DFT results

crystal	symmetry	case	functional	remark	result
Cs₄ZnSe₄	P2₁/m, #11	-	r2SCAN+rVV10	-	enthalpy of formation -1.14 eV/atom
Lu₃Sc₂N₄	R3̄m, #166	nonmagnetic calculation	DFT-r2SCAN	-	density 8.69 g cm⁻³; cohesive energy (E_coh) 6.32 eV/atom; DOS(E_F) 0.316 per eV per atom
Sr₄CuFeGe₂O₁₂	P4/mmm, #123	-	DFT-r2SCAN	-	shear modulus G 109 GPa; Young's modulus 270 GPa
calcium hafnate	R3c, #161	-	DFT-r2SCAN	-	volume 13.0 Å³/atom
MoGaAl	Amm2, #38	(001) surface	DFT-r2SCAN	on the Al side of (001), with the saddle 0.59 eV below the gas	dissociative adsorption barrier of gas-phase H₂ (r2SCAN) 0 eV
Zn₂Ti₃Ta₂O₁₃	P1̄, #2	-	DFT-r2SCAN	-	density 6.38 g cm⁻³; formation energy with respect to competing phases 44 meV per atom; cohesive energy (E_coh) 6.37 eV/atom
Sc₂Co₃Al	P6₃/mmc, #194	(101̄2) surface	DFT-r2SCAN	-	surface energy per unit area 1.87 J/m2
LiTi₃O₄	Amm2, #38	-	DFT-r2SCAN	-	enthalpy of formation -2.76 eV/atom
calcium sulfite	P2₁/c, #14	-	DFT-r2SCAN	-	total magnetic moment per atom 0.00 μB/atom
LiMg₄GaO₆	Cmmm, #65	-	r2SCAN+rVV10	-	density 4.16 g cm⁻³; cohesive energy (E_coh) 5.13 eV/atom
BeGa2SiN4	I-4	(110) surface	DFT-PBEsol	-	surface energy per unit area 3.24 J/m2
Ti₂V₃CrB₂C₄	Amm2, #38	-	DFT-PBEsol	-	enthalpy of formation -0.72 eV/atom